{"compound": "clean monoclinic HfO2(-111) surface", "system": "ligand transfer O* + Htfac → O-H* + tfac* (tfac = trifluoroacetylacetonate), which hands tfac to a top Hf atom (originally bonded to 6 O), 1.31 nm² cell", "method": "HSE06-D3(BJ)//r²SCAN+rVV10", "remark": "not checked against measurements", "adsorption energy before reaction (negative if bound) [eV]": -1.45, "reaction energy (from the separated reactants to the product) [eV]": -2.59, "reaction energy (from the separated reactants to the product, in the surface's lowest form found) [eV]": -2.91}
{"compound": "Si(100)-(2×1), with one Cl on each dimer atom", "system": "etch step (*O)2(*SiCl)SiCl + Cl(g) → (*O)2SiCl2 + *SiCl• (Cl• breaking the Si-Si dimer bond; O inserted in two of its back bonds), 1.18 nm² cell", "method": "r²SCAN+rVV10", "remark": "not checked against measurements; without the halogen atom's spin-orbit coupling", "adsorption energy before reaction (negative if bound) [eV]": -0.31}
{"compound": "β-Si3N4(0001) with 6.0 NH2 and 6.0 NH per nm²", "system": "etch step (*N)SnF3 + HCl(g) → *NH + SnClF3(g) (HCl breaking the last Sn-N back bond; once the site has reacted with 2 HF; Sn in place of the reacting Si atom; the site also has a dative bond to *NH; the site also has a dative bond to *NH2), 1.50 nm² cell", "method": "RPBE//r²SCAN+rVV10", "remark": "not checked against measurements; a proton is already shared or passed in the adsorbed state", "adsorption energy before reaction (negative if bound) [eV]": -0.40}
{"compound": "fluorine-passivated wurtzite ZnO(10-10) with 11.9 fluorine atoms per nm²", "system": "ligand transfer F* + SiI4 → I* + SiFI3, which hands I to a top Zn atom (originally bonded to 4 F and 1 O), 1.34 nm² cell", "method": "RPBE//r²SCAN+rVV10", "remark": "not checked against measurements; the surface is metastable, as it has a lower form", "adsorption energy before reaction (negative if bound) [eV]": 0.58, "reaction energy (from the separated reactants to the separated products) [eV]": -1.08, "reaction energy (from the separated reactants to the adsorbed products, before desorption) [eV]": -0.54, "desorption energy of the gaseous product [eV]": -0.54}
{"compound": "unpassivated clean AlN(10-10) surface", "system": "reaction Mg(C5H5)2(g) → MgC5H5* + C5H5* (dissociative adsorption; MgC5H5 goes to the Al atom and C5H5 to the N atom) at two top atoms that face each other across a trough (bare Al and bare N), 1.23 nm² cell", "method": "RPBE//r²SCAN+rVV10", "remark": "not checked against measurements", "adsorption energy before reaction (negative if bound) [eV]": -1.39, "reaction energy (from the separated reactants to the product, at the best site found) [eV]": 1.52}
{"compound": "α-cristobalite SiO2(101) with 4.9 single silanols per nm²", "system": "reaction O-Hf(C5H5)(NMe2)2* + N2H4 → O-Hf(C5H5)(NMe2)(NHNH2)* + HNMe2 (co-reactant's ligand exchange; following O-H* + HfCp(NMe2)3 → O-Hf(C5H5)(NMe2)2* + HNMe2; the grafted Hf is bonded to one O of the surface), 1.63 nm² cell", "method": "ωB97M-V//r²SCAN+rVV10", "remark": "not checked against measurements", "adsorption energy before reaction (negative if bound) [eV]": -0.82, "reaction energy (from the separated reactants to the separated products) [eV]": -0.41, "reaction energy (from the separated reactants to the adsorbed products, before desorption) [eV]": -0.61, "desorption energy of the gaseous product [eV]": 0.20}
{"compound": "α-AlF3(11-20)", "system": "ligand transfer F* + B(CH3)3 → CH3* + BF(CH3)2, which hands CH3 to a top Al atom (originally bonded to 5 F), 1.39 nm² cell", "method": "rev-vdW-DF2//r²SCAN+rVV10", "remark": "not checked against measurements", "adsorption energy before reaction (negative if bound) [eV]": -0.51, "reaction energy (from the separated reactants to the separated products) [eV]": 0.18, "reaction energy (from the separated reactants to the adsorbed products, before desorption) [eV]": -0.35, "desorption energy of the gaseous product [eV]": 0.53}
{"compound": "hydroxyl-covered β-Ga2O3(010) surface bearing 5.8 terminal and 5.8 bridging OH groups nm⁻²", "system": "reaction O-Sn(iPr)(NMe2)2* + H2O → O-Sn(iPr)(NMe2)(OH)* + HNMe2 (co-reactant's ligand exchange; following O-H* + Sn(iPr)(NMe2)3 → O-Sn(iPr)(NMe2)2* + HNMe2; the grafted Sn is bonded to one O and two OH of the surface), 1.37 nm² cell", "method": "HSE06-D3(BJ)//r²SCAN+rVV10", "remark": "not checked against measurements; the reference surface relaxed to a lower form", "adsorption energy before reaction (negative if bound) [eV]": -0.94, "reaction energy (from the separated reactants to the separated products, at the best site found) [eV]": -1.10, "reaction energy (from the separated reactants to the adsorbed products, before desorption) [eV]": -0.42}
{"compound": "Si0.5Ge0.5(100)(2×1) with one F per dimer atom", "system": "etch step (*Ge)(*Si)SiF2 + F2(g) → (*Si)SiF3 + *GeF (F2 breaking the Si-Ge back bond; once the site has reacted with 1 F2), at a site where one Si atom starts bonded to F at 1.59, F at 1.59, Si at 2.34, Ge at 2.38 Å, 1.22 nm² cell", "method": "HSE06-D3(BJ)//r²SCAN+rVV10", "remark": "not checked against measurements; one random arrangement of the alloy", "adsorption energy before reaction (negative if bound) [eV]": -0.03}
{"compound": "ScF3(100) (5-fold-coordinated site)", "system": "ligand transfer F* + AlCl(CH3)2 → Cl* + AlF(CH3)2, which hands Cl to a top Sc atom (originally bonded to 5 F; already with 2 Cl in place of as many F), 1.62 nm² cell", "method": "ωB97M-V//r²SCAN+rVV10", "remark": "not checked against measurements", "adsorption energy before reaction (negative if bound) [eV]": -2.37}
{"compound": "bare Ge(111), with adatoms and rest atoms (2×2)", "system": "etch step SF4(g) → F (on 1 Ge) + SF3 (on 1 Ge) (SF4 breaking its S-F bond), 1.66 nm² cell", "method": "HSE06-D3(BJ)//r²SCAN+rVV10", "remark": "not checked against measurements", "adsorption energy before reaction (negative if bound) [eV]": -0.37, "reaction energy (from the separated reactants to the product) [eV]": -2.21}
{"compound": "hydroxylated α-Al2O3(0001), with 15.3 bridging OH per nm²", "system": "reaction O-H* + Sn(iPr)(NMe2)3 → O-Sn(iPr)(NMe2)2* + HNMe2 (first ligand exchange), 1.37 nm² cell", "method": "RPBE//r²SCAN+rVV10", "remark": "not checked against measurements", "adsorption energy before reaction (negative if bound) [eV]": 0.66, "reaction energy (from the separated reactants to the separated products) [eV]": 0.39, "reaction energy (from the separated reactants to the separated products, at the best site found) [eV]": 0.21, "reaction energy (from the separated reactants to the adsorbed products, before desorption) [eV]": 1.85}
{"compound": "CuCl(110) surface", "system": "ligand transfer Cl* + Zn(CH3)2 → CH3* + ZnCl(CH3), which hands CH3 to a top Cu atom (originally bonded to 3 Cl), 1.60 nm² cell", "method": "RPBE//r²SCAN+rVV10", "remark": "not checked against measurements; the whole slab distorted, so it may not be the real surface", "adsorption energy before reaction (negative if bound) [eV]": 0.42, "reaction energy (from the separated reactants to the adsorbed products, before desorption) [eV]": 0.42, "reaction energy (from the separated reactants to the separated products, in the surface's lowest form found) [eV]": 0.11}
{"compound": "zinc-blende ZnS(110), with one H2S for each top Zn, a third of them split into SH and H", "system": "reaction S-H* + AlMe3 → S-AlMe2* + CH4 (first ligand exchange), 1.22 nm² cell", "method": "HSE06-D3(BJ)//r²SCAN+rVV10", "remark": "not checked against measurements; the reference surface relaxed to a lower form", "adsorption energy before reaction (negative if bound) [eV]": -1.07, "reaction energy (from the separated reactants to the separated products) [eV]": -2.60, "reaction energy (from the separated reactants to the adsorbed products, before desorption) [eV]": -2.80, "desorption energy of the gaseous product [eV]": 0.20}
{"compound": "clean β2(2×4) reconstruction of InAs(001)", "system": "reaction Sb(CH3)3(g) → Sb(CH3)2* + CH3* (dissociative adsorption) at the two atoms of one dimer (bare As and bare As), the dimer is a top one, 2.96 nm² cell", "method": "RPBE//r²SCAN+rVV10", "remark": "not checked against measurements; the adsorbed state is at another site", "adsorption energy before reaction (negative if bound) [eV]": -0.10}
{"compound": "non-crystalline Si2N2O with functional groups at areal densities of 1.7 nm⁻² (NH2), 3.4 nm⁻² (OH) and 3.4 nm⁻² (NH)", "system": "etch step (*NH)(*O)SiF2 + HCl(g) → (*O)SiClF2···*NH2 (HCl adding across the Si-N back bond; once the site has reacted with 1 HF), at the Si that starts bonded to F at 1.58, F at 1.60, O at 1.62 and N at 1.68 Å, 1.18 nm² cell", "method": "HSE06-D3(BJ)//r²SCAN+rVV10", "remark": "not checked against measurements; a proton is already shared or passed in the adsorbed state; one patch of a glass that a learned potential made; one site of one small amorphous model; the surface is metastable, as it has a lower form", "adsorption energy before reaction (negative if bound) [eV]": -0.94}
{"compound": "ZrO2(-111) (monoclinic, fluorinated surface, 18.0 F/nm²)", "system": "ligand transfer F* + AlCl(CH3)2 → CH3* + AlFCl(CH3), which hands CH3 to a top Zr atom (originally bonded to 5 F and 3 O; already with 1 CH3 in place of as many F), 1.33 nm² cell", "method": "rev-vdW-DF2//r²SCAN+rVV10", "remark": "not checked against measurements; the starting surface has a lower form; the surface is metastable, as it has a lower form", "adsorption energy before reaction (negative if bound) [eV]": -1.25, "reaction energy (from the separated reactants to the separated products) [eV]": 0.69}
{"compound": "unpassivated clean InN(10-10) surface", "system": "reaction Zn(C2H5)2(g) → ZnC2H5* + C2H5* (dissociative adsorption; ZnC2H5 goes to the N atom and C2H5 to the In atom) at two bonded surface atoms (bare In and bare N), 1.61 nm² cell", "method": "r²SCAN+rVV10", "remark": "not checked against measurements", "adsorption energy before reaction (negative if bound) [eV]": -1.75, "reaction energy (from the separated reactants to the product) [eV]": -2.71}
{"compound": "amorphous Ta2O5 surface with a coverage of 4.7 OH/nm²", "system": "etch step HF(g) → F (on 1 Ta) + H (on 1 OH) (HF splitting its H-F bond, starting over Ta and O), 1.27 nm² cell", "method": "RPBE//r²SCAN+rVV10", "remark": "not checked against measurements; one patch of a glass that a learned potential made; the surface is metastable, as it has a lower form", "adsorption energy before reaction (negative if bound) [eV]": -0.70, "reaction energy (from the separated reactants to the product) [eV]": -0.16, "energy of the same dissociation (from the separated reactants to its lowest product found, which may be bonded otherwise than in the equation) [eV]": -0.86}
{"compound": "clean InP(001)-2×4 with heterodimers", "system": "reaction As(CH3)3(g) → As(CH3)2* + CH3* (dissociative adsorption; As(CH3)2 goes to the P atom and CH3 to the In atom) at the two atoms of one dimer (bare In and bare P), 2.77 nm² cell", "method": "r²SCAN+rVV10", "remark": "not checked against measurements", "adsorption energy before reaction (negative if bound) [eV]": -0.91, "reaction energy (from the separated reactants to the product) [eV]": -0.91}
{"compound": "hydroxylated hexagonal La2O3(0001), with 10.0 OH per nm²", "system": "reaction O-H* + TaCl5 → O-TaCl4* + HCl (first ligand exchange), 1.20 nm² cell", "method": "ωB97M-V//r²SCAN+rVV10", "remark": "not checked against measurements; other bonds change too", "adsorption energy before reaction (negative if bound) [eV]": -4.36}
{"compound": "otherwise hydrogen-covered germanium (001)-(2×1) surface", "system": "reaction SiH2Cl2(g) → SiH2Cl* + Cl* (dissociative adsorption; SiH2Cl goes to the Ge atom and Cl to the Ga atom) at the two atoms of one dimer (bare Ge and bare Ga), 2.56 nm² cell", "method": "rev-vdW-DF2//r²SCAN+rVV10", "remark": "not checked against measurements", "adsorption energy before reaction (negative if bound) [eV]": -0.43, "reaction energy (from the separated reactants to the product) [eV]": -1.16}
{"compound": "bare W(110) facet", "system": "reaction SiH3(NiPr2) → SiH3* + NiPr2* (dissociative adsorption), 1.13 nm² cell", "method": "RPBE//r²SCAN+rVV10", "remark": "not checked against measurements", "adsorption energy before reaction (negative if bound) [eV]": -2.03, "reaction energy (from the separated reactants to the product) [eV]": -1.00, "reaction energy (from the separated reactants to the product, at the best site found) [eV]": -1.64}
{"compound": "diamond(100)-(2×1), with one H on each dimer atom", "system": "etch step (*C)CH3 + H(g) → *C• + CH4(g) (H• breaking the last C-C back bond; once the site has reacted with 2 H2), 1.01 nm² cell", "method": "HSE06-D3(BJ)//r²SCAN+rVV10", "remark": "not checked against measurements", "adsorption energy before reaction (negative if bound) [eV]": -0.02, "reaction energy (from the separated reactants to the separated products) [eV]": -3.74, "reaction energy (from the separated reactants to the adsorbed products, before desorption) [eV]": -3.90, "desorption energy of the gaseous product [eV]": 0.16}
{"compound": "fluorinated bixbyite Y2O3(111), with 3.1 F per nm²", "system": "ligand transfer F* + AlCl(CH3)2 → CH3* + AlFCl(CH3), which hands CH3 to a top Y atom (originally bonded to 3 O and 3 F), 1.94 nm² cell", "method": "HSE06-D3(BJ)//r²SCAN+rVV10", "remark": "not checked against measurements; the reagent may bind far more strongly at the surface's O", "adsorption energy before reaction (negative if bound) [eV]": -2.51}
{"compound": "InF3(01-12)", "system": "ligand transfer F* + SiCl4 → Cl* + SiFCl3, which hands Cl to a top In atom (originally bonded to 6 F; already with 2 Cl in place of as many F), 1.17 nm² cell", "method": "HSE06-D3(BJ)//r²SCAN+rVV10", "remark": "not checked against measurements", "adsorption energy before reaction (negative if bound) [eV]": -0.51}
{"compound": "GaF3(01-12) at its fivefold site", "system": "ligand transfer F* + Hhfac → hfac* + HF, which hands hfac to a top Ga atom (originally bonded to 5 F), 2.01 nm² cell", "method": "r²SCAN+rVV10", "remark": "not checked against measurements", "adsorption energy before reaction (negative if bound) [eV]": -1.72, "reaction energy (from the separated reactants to the separated products) [eV]": -1.08, "reaction energy (from the separated reactants to the adsorbed products, before desorption) [eV]": -1.25, "desorption energy of the gaseous product [eV]": 0.17}
{"compound": "4H-SiC(000-1), with one H on each top C atom", "system": "etch step (*Si)3CH + H(g) → (*Si)2CH2 + *Si• (H• breaking the C-Si back bond, from the C side), 0.98 nm² cell", "method": "HSE06-D3(BJ)//r²SCAN+rVV10 with a ωB97M-V cluster correction", "remark": "not checked against measurements; on the hexagonally stacked one of this polytype's two terraces", "adsorption energy before reaction (negative if bound) [eV]": 0.04, "reaction energy (from the separated reactants to the product) [eV]": 0.59}
{"compound": "hydroxylated bixbyite In2O3(111), with 3.4 bridging OH per nm²", "system": "reaction O-SnCl3* + H2O → O-SnCl2(OH)* + HCl (co-reactant's ligand exchange; following O-H* + SnCl4 → O-SnCl3* + HCl; the grafted Sn is bonded to one O and one OH of the surface), 1.78 nm² cell", "method": "rev-vdW-DF2//r²SCAN+rVV10", "remark": "not checked against measurements", "adsorption energy before reaction (negative if bound) [eV]": -0.94, "reaction energy (from the separated reactants to the separated products) [eV]": 0.52, "reaction energy (from the separated reactants to the adsorbed products, before desorption) [eV]": 0.09, "desorption energy of the gaseous product [eV]": 0.43}
{"compound": "adsorbate-free rutile GeO2(110)", "system": "etch step CF4(g) → CF3 (on 1 O) + F (on 1 Ge) (CF4 breaking its C-F bond), 1.07 nm² cell", "method": "HSE06-D3(BJ)//r²SCAN+rVV10", "remark": "not checked against measurements; sensitive to the slab's thickness", "adsorption energy before reaction (negative if bound) [eV]": -0.29, "reaction energy (from the separated reactants to the product) [eV]": -1.35}
{"compound": "H-terminated Ge(001)-(2×1)", "system": "reaction SnH4(g) + H* → SnH3* + H2(g) (exchange with a surface group; the two bonds swap partners) at a surface Sn atom next to Ge, 2.56 nm² cell", "method": "ωB97M-V//r²SCAN+rVV10", "remark": "not checked against measurements", "adsorption energy before reaction (negative if bound) [eV]": -0.32, "reaction energy (from the separated reactants to the separated products) [eV]": -0.75, "reaction energy (from the separated reactants to the adsorbed products, before desorption) [eV]": -0.82, "desorption energy of the gaseous product [eV]": 0.07}